Calculated properties

Crystal; Symmetry; Case; Theory; Result
CdMnS2; Cm, no. 8; (100) biaxial strain, ε = +0.5%; DFT-PBEsol; "longest Cd bond length in the first coordination shell 2.529 Å; out-of-plane strain normal to (100) -0.500 %"
Ba2CdO3; I4/mmm; -; vdW-DF-C09; "C33 135.7 GPa; C44 25.38 GPa; Poisson's ratio (Voigt–Reuss–Hill average) 0.301; longitudinal sound speed in the polycrystalline material 4.325 km/s; polycrystalline transverse sound velocity 2.305 km/s; Debye temperature from elastic wave velocities 290.5 K"
Ba5Sb2OSe; P4/mmm, no. 123; -; MS-B86bl; "hole eff. mass (directional harmonic avg.) 0.285 m_0; median of the optical transition energies 3.735 eV"
NbPt4Se10; C2/m, no. 12; -; rev-vdW-DF2; electronic density of states near the Fermi level (within about 0.4 eV) 0.426 states/eV per atom